Computed values

formula	space group	system	method	remark	surface energy γ [J/m²]
ordered Ta0.5Nb0.5N	Imm2, No. 44	(100)-oriented surface, 4.4 Å film	WC	doubtful: it includes the strain energy of another functional's geometry	3.50
PbCdSSe	R3m, No. 160	(11-20)-oriented surface, 8.1 Å film	PET-MAD-S 1.6 (machine-learned potential)	-	0.32